crystal	space group	case	theory	remark	formation enthalpy [eV atom⁻¹]
Mg4Sn3SiN8	P3m1	-	MS2	doubtful: it includes the strain energy of another functional's geometry	-0.5
Rh2NiCu2	Immm	-	TPSS	doubtful: it includes the strain energy of another functional's geometry	0.1
Ag2CoSn	Pm	spins ferromagnetic	PBEsol	-	0.2
YNiC2	Amm2	-	PBEsol	-	-0.4
Sr2PbTiO6	P4/mmm	-	SevenNet-l3i5 (machine-learned potential)	-	-2.4
Mo6AlSi	Pm-3	-	PBE	-	-0.3
Zn2SeTe	P3m1	-	PBE	-	-0.6
ZrPt2SnS8	P2	-	rev-vdW-DF2	-	-0.8